Calculated properties

## amorphous Si90Y10 oxynitride with 17% N
r²SCAN results
remark: a learned potential made the glass
energy of formation: -2.606 eV/atom

## a-Si18As29S53
r2SCAN+D3 results
remark: a learned potential made the glass
energy of formation: -0.347 eV/atom

## a-Si0.69Sr0.31O0.935N0.503
r²SCAN results
remark: a learned potential made the glass
energy of formation: -2.351 eV/atom

## a-Si0.59Ta0.41O1.604N0.401
r²SCAN results
remark: a learned potential made the glass
energy of formation: -2.468 eV/atom

## amorphous Si76La18Y6 oxide
r²SCAN results
remark: a learned potential made the glass
energy of formation: -3.114 eV/atom

## amorphous 78.8SiO2·12.7La2O3·8.5Sc2O3
r²SCAN results
remark: a learned potential made the glass
energy of formation: -3.184 eV/atom

## amorphous Al36Si36Ta28 oxide
r²SCAN results
remark: a learned potential made the glass
energy of formation: -2.975 eV/atom

## a-Si18Sb19Te38.4Se24.6
r2SCAN+D3 results
remark: a learned potential made the glass
energy of formation: -0.126 eV/atom

## a-Si0.59Sr0.28Al0.13O1.183N0.315
r²SCAN results
remark: a learned potential made the glass
energy of formation: -2.653 eV/atom

## a-Al-Si-La-O-N (cation ratio Al:Si:La = 41:35:24, N/(N+O) = 0.34)
r²SCAN results
remark: a learned potential made the glass
energy of formation: -2.533 eV/atom

## a-Si0.95Sc0.05O1.64N0.224
r²SCAN results
remark: a learned potential made the glass
energy of formation: -2.659 eV/atom

## a-Ge33As6Te61
r2SCAN+D3 results
remark: a learned potential made the glass
energy of formation: 0.054 eV/atom

## a-Ga14Ge29Te57
r2SCAN+D3 results
remark: a learned potential made the glass
energy of formation: -0.054 eV/atom

## amorphous Ge14As10Se76
r2SCAN+D3 results
remark: a learned potential made the glass
energy of formation: -0.069 eV/atom

## amorphous 37Al2O3·63SiO2
r²SCAN results
remark: a learned potential made the glass
energy of formation: -2.998 eV/atom

## amorphous 76.5SiO2·16.7Y2O3·6.8Ta2O5
r²SCAN results
remark: a learned potential made the glass
energy of formation: -3.135 eV/atom

## a-Si0.69Sr0.19Sc0.12O1.317N0.289
r²SCAN results
remark: a learned potential made the glass
energy of formation: -2.709 eV/atom

## amorphous 52.9SiO2·14.9La2O3·20.7SrO·11.5TiO2
r²SCAN results
remark: a learned potential made the glass
energy of formation: -3.270 eV/atom

## amorphous 62.9SiO2·25.8La2O3·11.3MgO
r²SCAN results
remark: a learned potential made the glass
energy of formation: -3.292 eV/atom

## a-Si0.56La0.29Mg0.15O0.962N0.495
r²SCAN results
remark: a learned potential made the glass
energy of formation: -2.503 eV/atom

## amorphous 57.1SiO2·24La2O3·13TiO2·5.8Al2O3
r²SCAN results
remark: a learned potential made the glass
energy of formation: -3.292 eV/atom

## amorphous Si85Ti9Y6 oxide
r²SCAN results
remark: a learned potential made the glass
energy of formation: -2.992 eV/atom

## amorphous 64SiO2·36SrO
r²SCAN results
remark: a learned potential made the glass
energy of formation: -3.081 eV/atom

## amorphous 63SiO2·29.5La2O3·7.5Al2O3
r²SCAN results
remark: a learned potential made the glass
energy of formation: -3.329 eV/atom